Simulation summary

Calculations on the reaction cyclo[C(CH3)(O)CHCCHCH]* → cyclo[C(CH3)(O)CHCCCH]* + H* on Rh(100) with harmonic transition-state theory on r2SCAN+rVV10//rev-vdW-DF2 (remark: the same calculation in rev-vdW-DF2 missed its lab check on barriers) yield a log10 of the forward rate constant in s⁻¹ (200 °C) of 8.2, a log10 of the forward rate constant in s⁻¹ (300 °C) of 9.1, a log10 of the forward rate constant in s⁻¹ (400 °C) of 9.8 and a log10 of the backward rate constant in s⁻¹ (300 °C, per site at unit coverages) of 8.5.

With harmonic transition-state theory on rev-vdW-DF2, we obtain for the surface step Si₃H₈(ads) → SiH₃SiH₂(ads) + SiH₃(ads) on Ni/Si-terminated NiSi(111) with a preadsorbed CO coverage of 8.6 nm⁻² (surface cell area 1.16 nm²) (remark: this method missed its lab check on clean surfaces' barriers; the surface itself rearranges; the barrier may be too high, as the path starts above the reactants' lowest state; the layer rearranges into a higher form than its reference, and a lower one may exist) a log10 of the forward rate constant in s⁻¹ (200 °C) of -24.1, a log10 of the forward rate constant in s⁻¹ (300 °C) of -18.0 and a log10 of the forward rate constant in s⁻¹ (400 °C) of -13.7.

With harmonic transition-state theory on rev-vdW-DF2, we obtain for N₂O* dissociation to N₂* + O* on Cl/Mo(110) with 8.9 Cl atoms/nm² (surface cell area 1.12 nm²) (remark: this method missed its lab check on clean surfaces' barriers; the layer rearranges into a higher form than its reference, and a lower one may exist; an adsorbed state may be short-lived; the barrier may be far too high, as the path may not begin at the reactant's lowest pose) a log10 of the forward rate constant in s⁻¹ (200 °C) of 8.4, a log10 of the forward rate constant in s⁻¹ (300 °C) of 9.2 and a log10 of the forward rate constant in s⁻¹ (400 °C) of 9.7.

Calculations on Ni(CH₂CHCH₂)₂* dissociation to Ni(CH₂CHCH₂)(CH₂CHCH)* and H* on the Al/Ni-terminated NiAl(110) surface at a preadsorbed Al coverage of 12.8 nm⁻² (surface cell area 0.94 nm²) with harmonic transition-state theory on RPBE//rev-vdW-DF2 (remark: the surface itself rearranges; may be too fast, as any rise to the separated fragments isn't counted) yield a log10 of the forward rate constant in s⁻¹ (200 °C) of 4.3, a log10 of the forward rate constant in s⁻¹ (300 °C) of 5.8, a log10 of the forward rate constant in s⁻¹ (400 °C) of 6.8 and a log10 of the reaction probability per collision from the gas (300 °C) of -5.0.

With harmonic transition-state theory on r2SCAN+rVV10//rev-vdW-DF2, we obtain for the reaction Ti(CH3)2Cp2* → Ti(CH3)2(Cp)* + (Cp)* on Si-terminated C49-TiSi2(021) (axes a < c < b) (remark: the same calculation in rev-vdW-DF2 missed its lab check on barriers; the path may rise further; the barrier may be far too high, as the path may not begin at the reactant's lowest pose; only an estimate, as no saddle converged) a log10 of the forward rate constant in s⁻¹ (200 °C) of -1.5, a log10 of the forward rate constant in s⁻¹ (300 °C) of 1.2, a log10 of the forward rate constant in s⁻¹ (400 °C) of 3.1, a log10 of the backward rate constant in s⁻¹ (300 °C, per site at unit coverages) of -0.3 and a log10 of the reaction probability per collision from the gas (300 °C) of -5.2.

Calculations on the surface reaction CH₃N(CH₃)CH₂CH₂N(CH₂)CH₂_ads → CH₃N(CH₃)CH₂CH₂NCH₂_ads + CH₂_ads at the Co/Si-terminated (110) surface of CoSi₂ with harmonic transition-state theory on RPBE//rev-vdW-DF2 yield a log10 of the forward rate constant in s⁻¹ (200 °C) of 8.1, a log10 of the forward rate constant in s⁻¹ (300 °C) of 9.0, a log10 of the forward rate constant in s⁻¹ (400 °C) of 9.7 and a log10 of the backward rate constant in s⁻¹ (300 °C, per site at unit coverages) of -2.9.

Calculations on surface decomposition of AlH(CH₃)₂* to Al(CH₃)₂* + H* on the Al termination of Ni₂Al₃(101̄1) with harmonic transition-state theory on r2SCAN+rVV10//rev-vdW-DF2 (remark: the same calculation in rev-vdW-DF2 missed its lab check on barriers) yield a log10 of the forward rate constant in s⁻¹ (200 °C) of 6.9, a log10 of the forward rate constant in s⁻¹ (300 °C) of 7.8, a log10 of the forward rate constant in s⁻¹ (400 °C) of 8.4, a log10 of the backward rate constant in s⁻¹ (300 °C, per site at unit coverages) of 7.3 and a log10 of the reaction probability per collision from the gas (300 °C) of 0.0.

Calculations on RuF₅* dissociation to RuF₄* + F* on O/Ru(0001) with 9.8 O atoms/nm² (surface cell area 1.02 nm²) with harmonic transition-state theory on RPBE//rev-vdW-DF2 (remark: may be too fast, as any rise to the separated fragments isn't counted) yield a log10 of the forward rate constant in s⁻¹ (200 °C) of -5.4, a log10 of the forward rate constant in s⁻¹ (300 °C) of -2.3, a log10 of the forward rate constant in s⁻¹ (400 °C) of -0.2 and a log10 of the reaction probability per collision from the gas (300 °C, if the layer doesn't block it) of -14.0.

Calculations on the reaction Al(CH3CH(CH2)CH3)2(hfac)* → Al(CH3CH(CH2)CH3)(hfac)* + CH3CH(CH2)CH3* on Al/Cu-terminated η2-CuAl(001) (axes b < c < a) (hfac: hexafluoroacetylacetonate) with harmonic transition-state theory on rev-vdW-DF2 (remark: this method missed its lab check on barriers; an earlier saddle may be higher) yield a log10 of the forward rate constant in s⁻¹ (200 °C) of 11.2, a log10 of the forward rate constant in s⁻¹ (300 °C) of 11.5, a log10 of the forward rate constant in s⁻¹ (400 °C) of 11.6, a log10 of the backward rate constant in s⁻¹ (300 °C, per site at unit coverages) of 3.7 and a log10 of the reaction probability per collision from the gas (300 °C) of 0.0.

With harmonic transition-state theory on rev-vdW-DF2, we obtain for CH₃CH₂I* → CH₃CHI* + H* on Ir(111) precovered with 2.9 CH₂CHCH₂/nm² (surface cell area 1.03 nm²) (remark: this method missed its lab check on clean surfaces' barriers; the layer rearranges into a higher form than its reference, and a lower one may exist) a log10 of the forward rate constant in s⁻¹ (200 °C) of 2.5, a log10 of the forward rate constant in s⁻¹ (300 °C) of 4.2, a log10 of the forward rate constant in s⁻¹ (400 °C) of 5.4 and a log10 of the backward rate constant in s⁻¹ (300 °C, per site at unit coverages) of 3.5.

Calculations on the reaction AlI2* + CuCl* → AlClI2* + Cu* on Al/Cu-terminated θ-CuAl2(101) with harmonic transition-state theory on optB88-vdW//rev-vdW-DF2 (remark: the same calculation in rev-vdW-DF2 missed its lab check on barriers; the saddle is only one stage's, and another may be higher; DFT didn't follow the whole path) yield a log10 of the forward rate constant in s⁻¹ (200 °C, per site at unit coverages) of 12.3, a log10 of the forward rate constant in s⁻¹ (300 °C, per site at unit coverages) of 12.3, a log10 of the forward rate constant in s⁻¹ (400 °C, per site at unit coverages) of 12.3 and a log10 of the backward rate constant in s⁻¹ (300 °C, per site at unit coverages) of 9.8.

With harmonic transition-state theory on r2SCAN+rVV10//rev-vdW-DF2, we obtain for the reaction Ru(C6H6)(chd)* → Ru(cyclo[CH2CHCHCHCHCH])(C6H6)* + H* on Al-terminated RuAl(100) precovered with 14.9 Al per nm² (1.61 nm² cell, chd: 1,3-cyclohexadiene) (remark: the same calculation in rev-vdW-DF2 missed its lab check on clean surfaces' barriers; the barrier may be too high, as the path starts above the reactants' lowest state; the layer is metastable; the barrier may be too low, as DFT didn't follow the whole path; may be too fast, as any rise to the separated fragments isn't counted) a log10 of the forward rate constant in s⁻¹ (200 °C) of 5.8, a log10 of the forward rate constant in s⁻¹ (300 °C) of 6.8, a log10 of the forward rate constant in s⁻¹ (400 °C) of 7.5 and a log10 of the reaction probability per collision from the gas (300 °C) of -3.6.